Calculated properties

compound & space group & case & theory & remark & result \\
\hline
baddeleyite-type hafnium oxide & - & substitutional Ti on the Hf site ($\mathrm{Ti_{Hf}}$), charge -1, spin 1/2, about C1 symmetry, nucleus: O with 3 Hf at 2.11 to 2.21 Å and 1 Ti at 2.19 Å, 2.19 Å from the atom with the most spin & PBEsol on HSE06 geometries & - & isotropic ¹⁷O hyperfine coupling a 2.13 MHz; axial ¹⁷O hyperfine coupling b (A∥ = a + 2b) -2.40 MHz; quadrupole coupling eQVzz/h of ¹⁷O 0.68 MHz; net spin on the atom (in its Voronoi cell) 0.019 electrons \\
alpha-quartz silica & P3$_{2}$21 & F–F defect pair ($\mathrm{F_{O}}$–$\mathrm{F_{O}}$), charge -1, spin 1/2, about C1 symmetry, nucleus: O with 2 Si at 1.60 to 1.61 Å, 3.31 Å from the atom with the most spin & HSE06 & this charge is never the stable one & isotropic ¹⁷O hyperfine coupling a -25.1 MHz; axial ¹⁷O hyperfine coupling b (A∥ = a + 2b) -2.07 MHz; quadrupole coupling eQVzz/h of ¹⁷O -5.74 MHz; field-gradient asymmetry η 0.03; net spin on the atom (in its Voronoi cell) 0.040 electrons; net s spin on the atom (in its PAW sphere) 0.003 electrons \\
alpha-alumina & R$\bar{3}$c & H–H defect pair ($\mathrm{H_{i}}$–$\mathrm{H_{i}}$), charge -1, spin 1/2, about C1 symmetry, nucleus: O with 4 Al at 1.88 to 1.98 Å and 1 H at 2.01 Å, 2.01 Å from the atom with the most spin & PBEsol on HSE06 geometries & this charge is never the stable one & isotropic ¹⁷O hyperfine coupling a -38.1 MHz; axial ¹⁷O hyperfine coupling b (A∥ = a + 2b) -10.0 MHz; quadrupole coupling eQVzz/h of ¹⁷O 2.14 MHz; net spin on the atom (in its Voronoi cell) 0.058 electrons \\